DFT results

a Si dangling bond (backed by two Si and one O) near the interface of HfSiO4 on Si(001), 0.6 Å into the Si from interface 2, the lower (001) face of Si against HfSiO4, total charge +1, reaction: Si-H + H on an anion → bare Si + H2 by HISS (remark: one path at one site in one model; the same calculation in HSE06 missed its lab check) => Ea,rev 0.10 eV
Si atom adsorbed on the Si termination of MnP-type IrSi(011), unreconstructed surface, lowest-energy termination by RPBE (remark: the same calculation in r2SCAN missed its lab check on pure metals' adatoms; the perfect crystal would probably distort at 0 K; the crystal distorts easily, so it may depend on the cell) => migration energy Em for motion along [100] 1.29 eV, hopping barrier across [100] 0.43 eV
2-atom Ir cluster on the bare, p(2×2)-reconstructed Si(100) surface with buckled dimers, most stable isomer identified, with any surface reaction by GGA-PBEsol (remark: the same calculation in r2SCAN+rVV10 missed its lab check; an atom lies within the surface; may include a change of the surface itself; it reacts with the surface, and a lower structure may well be missing) => per-atom dissociation energy of the supported cluster into isolated adatoms 0.56 eV
non-crystalline Ga-Zn oxide of metal composition Ga:Zn = 1:2, Zn atom (bonded to 4 O; 3.75 Å from the defect) at interstitial H (charge -1; as a hydroxyl; nearest metals Zn at 2.5 Å, Zn at 2.7 Å, Zn at 2.8 Å, Ga at 2.9 Å and Ga at 3.0 Å) by LAK on r2SCAN geometries (remark: such values missed their lab check; a learned potential made the glass; it may ionize in a larger cell; metals trap two of the electrons, and in HSE06 such forms are almost never as stable as charge +1; the sign means little, as η is near 1) => ⁶⁷Zn quadrupole coupling C_Q (eQV_zz/h) -13.8 MHz
bare molybdenum(110), reaction Mo(CO)6 → Mo(CO)5* + CO* at a full inhibitor layer of C6H6 (bound by C6H6 → C6H5* + ½ H2; 2.6 per nm²), simulation cell cross-section 1.54 nm² by r2SCAN+rVV10 (remark: the inhibitors move aside, over an unknown barrier) => smaller reactive Mo-C separation at the transition state 2.17 Å, longer reacting Mo-C distance at the transition state 2.98 Å, reacting Mo···Mo separation at the saddle point 3.02 Å
reaction AlCpCl2* → AlCpCl* + Cl* on Al/Sc-terminated Al3Sc(111) by RPBE//rev-vdW-DF2 (remark: this method puts whole depositions too far uphill) => reaction energy relative to isolated adsorbed species, without coadsorbate interactions -0.14 eV
CH₃CH₂OH* → CH₃CHOH* + H* on Ir(111) precovered with 11.6 F/nm², cell cross-section 1.03 nm^2 by r2SCAN+rVV10//rev-vdW-DF2 (remark: the same calculation in rev-vdW-DF2 missed its lab check on clean surfaces' barriers; any barrier to entering the layer is left out) => ETS − E(gas-phase reactant) -1.83 eV
porous OSG (SiCOH) with CH3/Si = 2/3 (Si₂₇C₁₈O₄₅H₅₄ cell), one H2 molecule, static, min.-energy site, 1 cell, d(center–nearest atom) = 2.7 Å in pristine glass, min. contact d(H···H) = 2.56 Å by r2SCAN+rVV10 (remark: the glass is a bond-switching model) => QTAIM charge of the molecule 0.01 e, intramolecular bond distance 0.745 Å, maximum host-atom displacement 0.08 Å, host strain energy 0.00 eV
SiF₄/AlN(101̄0), clean surface, coverage 1.08 per nm², reacted: split into SiF3 (on Al and N) and F (on Al), 1 Si-F bond opened by r2SCAN+rVV10 (remark: not checked against measurements; other products may be lower) => ΔE_ads, reactive, from the gas phase (exothermic < 0) -3.73 eV
gas-phase ion-pair formation e⁻ + YCl3(NHMe2) → YCl2(NHMe2)⁺ + Cl⁻ + e⁻ by ωB97M-V//ωB97X-D3(BJ) (remark: not checked against measurements) => thermochemical threshold at 0 K 7.56 eV
anatase TiO₂ supercell of 8 formula units with 1 Ti replaced by Y and 1 Li added interstitially, minimum-energy configuration among those tried, stress σ = 0, SG Cm, ideal anatase axes a ≤ b by LDA (remark: the same calculation in PBEsol on the r2SCAN+rVV10 structure missed its lab check; functionals give different space groups) => ε∞ along a 6.20, relative permittivity at optical frequencies for E ∥ b 6.11, optical permittivity ε∞ along c 5.55
isolated neutral He–Ti diatomic system, state: lowest found, ratio: interaction energy / unscreened nuclear repulsion energy by scalar-relativistic r2SCAN (remark: not checked against measurements; r2SCAN's free Ti atom has a configuration that isn't the lowest in CCSD(T)) => ratio of the interatomic potential to the unscreened nuclear Coulomb repulsion at 1 Å 0.0221, ratio of the interatomic potential to the unscreened nuclear Coulomb repulsion at 1.1 Å 0.0157, ratio of the interatomic potential to the unscreened nuclear Coulomb repulsion at 1.2 Å 0.0108, ratio of the interatomic potential to the unscreened nuclear Coulomb repulsion at 1.3 Å 0.00730, ratio of the interatomic potential to the unscreened nuclear Coulomb repulsion at 1.4 Å 0.00487, ratio of the interatomic potential to the unscreened nuclear Coulomb repulsion at 1.5 Å 0.00323